the (100) surface of tetragonal (P42/nmc) HfO2, indexed on the primitive cell, with water at a chemical potential of -1.5 eV from a free molecule's energy at 0 K, lowest termination found
functional: r²SCAN+rVV10
remark: this method missed its lab check
surface energy: 1.59 J/m²